Calculated properties

* FePd5Zn4 (space group P4/mmm): r2SCAN meta-GGA distance between the nearest iron and palladium atoms 2.64 Å, distance between the nearest palladium and zinc atoms 2.64 Å
* Mg3NbIr4 (space group P4/mmm): r2SCAN meta-GGA distance between the nearest magnesium and iridium atoms 2.68 Å, distance between the nearest niobium and iridium atoms 2.68 Å
* tetragonal Pd$_{12}$MgSc$_3$ (space group P4/mmm): r2SCAN meta-GGA distance between the nearest magnesium and palladium atoms 2.79 Å, Pd–Pd nearest-neighbor distance 2.79 Å, distance between the nearest scandium and palladium atoms 2.79 Å
* orthorhombic ThLiCsO$_3$ (space group Cmcm): r2SCAN meta-GGA distance between the nearest lithium and oxygen atoms 1.92 Å, distance between the nearest thorium and oxygen atoms 2.33 Å, distance between the nearest cesium and oxygen atoms 3.26 Å
* AgInAs2Se6 (space group P-31c): r²SCAN+rVV10 distance between the nearest arsenic and selenium atoms 2.31 Å, distance between the nearest indium and selenium atoms 2.78 Å, distance between the nearest silver and selenium atoms 2.89 Å
* orthorhombic Yb$_2$CaLi$_4$As$_2$P$_2$ (space group Immm): r2SCAN meta-GGA P–P nearest-neighbor distance 2.43 Å, distance between the nearest lithium and arsenic atoms 2.55 Å, distance between the nearest ytterbium and phosphorus atoms 2.97 Å, distance between the nearest calcium and arsenic atoms 3.01 Å
* cubic Mg$_{23}$Y$_6$As (space group Fm$\bar{3}$m): r2SCAN meta-GGA distance between the nearest yttrium and arsenic atoms 2.86 Å, Mg–Mg nearest-neighbor distance 2.92 Å
* triclinic CaBr$_4$ (space group P$\bar{1}$): r²SCAN+rVV10 Br–Br nearest-neighbor distance 2.44 Å, distance between the nearest calcium and bromine atoms 2.91 Å
* orthorhombic InSbTe$_3$ (space group Pnma): r²SCAN+rVV10 distance between the nearest indium and tellurium atoms 2.73 Å, distance between the nearest antimony and tellurium atoms 2.79 Å
* orthorhombic IrRh$_2$W (space group Ama2): r2SCAN meta-GGA distance between the nearest tungsten and rhodium atoms 2.68 Å, distance between the nearest rhodium and iridium atoms 2.69 Å
* triclinic Np$_3$RhTl$_2$O$_{12}$ (space group P1): r2SCAN meta-GGA distance between the nearest rhodium and oxygen atoms 1.91 Å, distance between the nearest neptunium and oxygen atoms 1.92 Å, distance between the nearest thallium and oxygen atoms 2.68 Å
* tetragonal C$_4$H$_6$FN$_3$Zn (space group I$\bar{4}$2d): r²SCAN+rVV10 distance between the nearest carbon and hydrogen atoms 1.09 Å, distance between the nearest carbon and nitrogen atoms 1.32 Å, distance between the nearest zinc and fluorine atoms 1.99 Å